Computed values

At the DFT-LDA level, the Fe-Au compound FeAu (R$\bar{3}$m) (FM state) shows a net magnetic moment μ of 1.41 μ_B/atom.
According to r²SCAN, WVS2Te2 (P-6m2) (no spin) has a density of states within about 0.4 eV of the Fermi energy of 0.723 states/eV per atom.
At the r²SCAN level, sodium scandium titanium sulfide (Na$_2$ScTiS$_4$) (P2/m) shows a mean atomic volume of 19.2 Å^3/atom.
At the r2SCAN+rVV10 level, CdSn$_2$O$_2$I$_2$ (C2/m) shows an electron effective mass m* of 0.37 m_0.
At the HSE level, the Au-Ga compound Au$_5$Ga$_3$ (P4/mmm) (cell parameters taken from Au$_5$Al$_3$) shows a density of states within about 0.2 eV of the Fermi energy of 0.241 states/eV per atom.
At the rev-vdW-DF2 level, vanadium tin selenide (VSn$_3$Se$_8$) (P2/m) shows a formation energy of -0.39 eV atom⁻¹.
According to MACE-MPA-0 (machine-learned potential), PbGe$_3$SSe$_3$ (Cm) (-1.5% uniaxial strain parallel to [010]) has a mean atomic volume of 24.8 Å^3/atom.
According to r2SCAN+rVV10, MnPdSeS$_3$ (Cm) (+0.8% uniaxial strain parallel to [010]) has a lattice parameter along the a axis of 12.35 angstrom, a unit cell dimension b of 3.519 angstrom, a lattice constant c of 6.020 angstrom, a volumetric mass density of 4.891 g/cc, a mean distance to the closest neighbouring atom of 2.371 angstrom and a d$_{min}$(Pd–first shell) of 2.391 angstrom.